| formula | system | theory | remark | energy of the adsorbed products relative to the separated reactants [eV] |
|---|---|---|---|---|
| a-TiO2 with a surface OH coverage of 4.1 per nm² | reaction [C6H6N]* + MoCl5 → Cl* + [C6H6N]MoCl4 at a full inhibitor layer of aniline (bound by aniline + OH* → C6H6N* + H2O; 2.7 per nm²), 1.46 nm² cell | r2SCAN+rVV10 | not checked against measurements; in the adsorbed product the ligand only bridges to the surface; one patch of a glass that a learned potential made | -1.48 |